Calculated properties

Ba2Cd2OS3 in Pmc21 was studied in r2SCAN, where its net magnetic moment μ equals 0.00 μB/atom.

PrPd2Hg4Tl3 in I-4m2 was studied in a learned potential, Reuss's bound at 300 K, on a structure that the potential relaxed and DFT didn't, where its Reuss bulk modulus at 300 K from a machine-learning interatomic potential equals 64.5 GPa.

Within PBEsol+DMFT at 600 K, MnInGaO$_{4}$ in No. 160 (double counting: following, kelvin: 600) is found to have a share of the density of states projected onto magnetic ions at the poorer gap edge in dynamical mean-field theory (0 if there is no gap or a wide band sets it) of 0.0 %.

Within HSE06, rhombohedral BiAlO$_{3}$ is found to have a calculated energy band gap of 4.22 eV.

La$_{2}$Mg$_{3}$P$_{4}$ in No. 194 was studied in r2SCAN, where its cell volume per atom equals 24.6 Å3/atom.

Nb2Ni7Ga5 in P-3m1 was studied in PBEsol, at 300 K with vibrations, where its vibrationally corrected PBEsol equilibrium volume at 300 K equals 12.81 Å3/atom.

PdAu$_{2}$Cd in No. 123 (wavelength: 633, thickness: 10) was studied in r2SCAN, where its minimum ħω_p over polarizations equals 4.65 eV, its optical reflectivity at a wavelength of 633 nm equals 70 %, its plasmonic quality factor −ε$_{1}$/ε$_{2}$ at 633 nm equals 0.88, its color coordinate L* equals 82, its a* equals 4 and its b* color value (+ yellow, − blue) equals 8.

ScAl$_{2}$N$_{3}$ in No. 160 was studied in HSE06, where its calculated direct band gap equals 4.35 eV.